Computed values

RPBE predicts that O substituting for N at the Σ5 (310)[001] symmetric tilt grain boundary in rock-salt TiN (A = 0.57 nm² per solute) (remark: not checked against measurements) has a segregation energy from a substitutional site in bulk TiN (negative if bound) (most stable site) of -0.57 eV.